Computed values

GGA-PBEsol predicts that EuSi2 [P4132] has an enthalpy of formation of -0.50 eV per atom.

rVV10 predicts that GeBi$_2$Sb$_2$S$_7$ [P3m1, No. 156] has an enthalpy of formation of -0.42 eV per atom.

PET-OMat-S (machine-learned potential) predicts that a nanosheet of SnTe (tin monotelluride) (+1.5% uniaxial strain in its plane, at right angles to a shortest lattice vector) has an energy difference ΔE with respect to the unstrained lattice of 0.826 meV/atom and a uniaxial stress as force per unit width (positive for tension) of 0.335 N/m.

WC gives VTaO4 [I-4m2] (no spin) (remark: doubtful: it includes the strain energy of another functional's geometry) an energy difference E − E$_{FM}$ (reference initialized as FM) of 363.8 meV per V atom.

LDA gives Na$_3$AsS$_3$ (trisodium trithioarsenite) [R3c, No. 161] (remark: doubtful: it includes the strain energy of another functional's geometry) an enthalpy of formation of -0.91 eV per atom.

GGA-PBE gives NbHfSiGe [Pmm2, No. 25] (on the lattice of HfVSiGe) an average nearest-neighbour interatomic distance of 2.613 Å and an average of the 12 shortest interatomic distances from the Nb site of 2.840 Å.

optB88-vdW gives ilmenite-type magnesium metastannate [R$\bar{3}$, No. 148] a hole eff. mass (directional harmonic avg.) of 1.881 mₑ.

PET-OMat-S (machine-learned potential) predicts that MnVSr$_3$O$_8$ [R3m, No. 160] has a second-order elastic constant C$_{44}$ of 26.45 GPa, a ν$_H$ of 0.323, a longitudinal wave velocity of the polycrystalline aggregate of 5.195 km s⁻¹, a S-wave velocity of the polycrystalline material of 2.657 km s⁻¹ and an elastic-constant Debye temperature T$_D$ of 363.6 K.

GGA-PBEsol gives TaCo3 [R-3m] a DOS within ~0.4 eV of E$_F$ of 1.133 states/eV per atom.

LDA predicts that InNi$_2$Sb [P2$_1$, No. 4] has a volume of 15.6 Å^3/atom.

MACE-MPA-0 (machine-learned potential) gives AlInS$_3$ [R$\bar{3}$c, No. 167] an isotropic shear modulus μ (Hill approximation) of 24.15 GPa, a VRH-averaged elastic modulus E of 65.49 GPa, a second-order elastic constant C$_{11}$ of 126.3 GPa, a second-order elastic constant C$_{12}$ of 91.03 GPa, a second-order elastic constant C$_{13}$ of 39.69 GPa and a second-order elastic constant C$_{33}$ of 106.2 GPa.

PET-OMat-S+D3(BJ) (machine-learned potential) predicts that InBPAs [R3m, No. 160] has a K$_0$ of 77 GPa.

r²SCAN predicts that SrMnPb2 [I4/mmm] (remark: not the ground state) has a magnetization M of 1.01 μB per atom.

PW91 gives CsCl-type RhIn [Pm$\bar{3}$m, No. 221] a DOS within ~0.2 eV of E$_F$ of 0.586 states/eV per atom and a mean Fermi velocity ⟨v$_F$⟩ of 3.771 10⁵ m/s.

r²SCAN predicts that BaPbZrSnO6 [P4mm] (at 5 GPa) has a CBM effective mass of 0.46 mₑ.

GW (G0W0@LDA) gives rock salt barium monoselenide [Fm$\bar{3}$m, No. 225] a computed lowest direct band-gap energy E$_{dir}$ of 3.078 eV. In experiments on it, the smallest direct gap is 3.66 eV (NaCl type, single crystal, 2 K, direct gap at X point).